First-principles data

| crystal | space group | system | theory | result |
|---|---|---|---|---|
| Rh4O3 | P-4m2 | - | r²SCAN | density 9.38 g/cm³; energy above competing phases 86 meV/atom; cohesive energy 4.88 eV/atom; states at Fermi level 0.74 per eV per atom |
| BaSrZr2O6 | Cmmm | - | HSE | calculated least direct gap 4.99 eV; calculated band gap with spin-orbit coupling 4.71 eV; density 5.82 g/cm³; energy above competing phases 20 meV/atom |
| Ta2OsSi | I-4 | treated as non-magnetic | r²SCAN | volume 16 Å³ per atom |
| Zr3Nb2Ge3 | P63/mcm | - | r²SCAN | formation energy -0.8 eV per atom |
| BeAl2Ge2As4 | C2 | - | r2SCAN+rVV10 | density 4.39 g/cm³; energy above competing phases 20 meV/atom |
| cubic LaCuO3 | - | - | r2SCAN+U | bulk modulus 192 GPa |
| Sc2WO6 | P-31m | - | r²SCAN | volume 11 Å³ per atom |
| MoFe3Al6Si2(10-11) | R-3m | - | r²SCAN | work function 4.6 eV |
| CrOsO4 | Pnc2 | - | r²SCAN | magnetic moment 0.0 μB per atom |
| SbB2O3F3 | P-1 | - | rev-vdW-DF2 | formation energy -2.4 eV per atom |
| hexagonal FeInO3 | - | - | r2SCANh | calculated least direct gap 2.57 eV; density 6.22 g/cm³; energy above competing phases 11 meV/atom |
| Mg4VO5 | C2/m | - | r2SCAN+U | calculated least direct gap 2.73 eV |